Simulation summary

According to DFT-PBEsol, NaLi2V3O6 in Cm (remark: doubtful) has an electron band mass of 1.27 m_e.
According to DFT-r2SCAN, NbPtCuAl in F-43m has a mean atomic volume of 15 A^3/atom.
At the DFT-r2SCAN level, AlGa4Sb2As3 in No. 8 shows an average distance from Al to its 4 nearest neighbors of 2.526 Å and an average distance from Ga to its 4 nearest neighbors of 2.542 Å.
According to DFT-PBEsol, GaBP2 in No. 115 (+1.2% biaxial strain in the (110) plane) has an E(ε) − E(0) of 2.976 meV per atom and a mean in-plane stress (negative in compression) of 2.573 GPa.
According to r2SCAN-L, CsRbMg2Bi2 in No. 99 has a formation energy of -0.6 eV/atom.
At the DFT-r2SCAN level, SrZn2GeSi in I4mm shows a formation energy of -0.4 eV/atom.
At the HSEsol+SOC level, double perovskite Ca3WO6 shows a theoretical smallest valence-to-conduction band gap at the same k-point of 4.893 eV.
According to PET-MAD-S 1.6+D3(BJ) (machine-learned potential), RbAgPtF6 in No. 149 (remark: without LO-TO splitting) has a maximum zone-center phonon frequency (no LO-TO splitting) of 592 cm-1.
According to DFT-PBEsol, Si3CSn2 in No. 44 has a mean atomic volume of 20 A^3/atom.
According to DFT (LDA), TiMoAuAl in No. 47 (remark: doubtful: it includes the strain energy of another functional's geometry) has a formation energy of -0.4 eV/atom.
At the DFT-r2SCAN level, Cd3ZnSTe3 in No. 160 shows a mean atomic volume of 31 A^3/atom.
At the DFT-HSE06 level, BaSr3S4 in No. 123 (remark: without LO-TO splitting) shows a maximum zone-center phonon frequency (no LO-TO splitting) of 256 cm-1.